Simulation summary

Within r²SCAN+rVV10 with HSE06 band edges, cubic zinc telluride (110) on cubic strontium oxide (100) is found to have a valence offset (film less substrate) of 1.09 eV and a conduction offset (film less substrate) of -1.65 eV.
Within r²SCAN+rVV10, a film of cubic iron(110) on trigonal Co2AlSi2(0001), coincidence cell 2 is found to have a work of separation of 3.93 J/m², a shortest distance across of 2.24 Å and a contact potential of 0.00359 eV.
Within r2SCAN meta-GGA, a beryllium/gallium arsenide (110) Schottky junction is found to have an interface energy of 1.73 J/m².
Within r²SCAN+rVV10, a film of tetragonal pentaniobium trisilicide (110) on monoclinic Zn3Mo2O9(001) is found to have a shortest distance across of 1.93 Å.
Within r²SCAN+rVV10, P63/m Ti3Se4(10-10) on F-43m TiPtGe(110) (remark: this method failed a lab check: work of separation) is found to have a work of separation of 1.78 J/m².
Within r²SCAN+rVV10, a film of tetragonal indium(110) on hexagonal Nb3Te4(10-10) is found to have a work of separation of 1.18 J/m² and a shortest distance across of 2.88 Å.
Within r²SCAN+rVV10 with HSE06 band edges, R-3m CuInO2(11-20) on P63/mmc MoSe2(0001) is found to have a valence offset (film less substrate) of 0.189 eV and a conduction offset (film less substrate) of 0.474 eV.
P21/m Bi2In4S9(001) on F-43m ZnSe(110) was studied in r²SCAN+rVV10, where its work of separation equals 0.783 J/m², its shortest distance across equals 2.31 Å and its interface dipole equals -0.178 eV.
Pm-3m Mg3NF3(100) on Fd-3m Ge(100), fit 4 was studied in r²SCAN+rVV10, where its work of separation equals 0.767 J/m², its shortest distance across equals 2.08 Å and its interface dipole equals -2.26 eV.
Within r²SCAN+rVV10, a film of cubic Ti3AlN(100) on cubic copper(111), coincidence cell 4 is found to have a work of separation of 3.22 J/m², a shortest distance across of 2.38 Å and a contact potential of -0.707 eV.
Within r2SCAN meta-GGA, orthorhombic Ni1 P1 Sc1 (space group #62) is found to have a shear modulus of 97 GPa and a Young's modulus of 242 GPa.
tetragonal P2 Pd2 Sr1 (space group #139) was studied in r²SCAN+rVV10, where its bulk modulus equals 118 GPa.
I4/mmm MoSi2(001) on Pnma Ca3SiO(001) was studied in r²SCAN+rVV10 (remark: this method failed a lab check: work of separation), where its work of separation equals 1.39 J/m².
a film of hexagonal zirconium(10-11) on tetragonal copper aluminum disulfide (101) was studied in r²SCAN+rVV10 (remark: this method failed a lab check: work of separation), where its work of separation equals 2.36 J/m².
Within r²SCAN+rVV10 with HSE06 band edges, tetragonal barium triselenide (100) on cubic indium arsenide (111)A is found to have a valence offset (film less substrate) of -0.291 eV and a conduction offset (film less substrate) of 1.28 eV.
Within r²SCAN+rVV10 with HSE06 band edges, trigonal CaMg2As2(10-11) on trigonal CaCd2P2(10-11) is found to have a valence offset (film less substrate) of -0.0633 eV and a conduction offset (film less substrate) of 0.161 eV.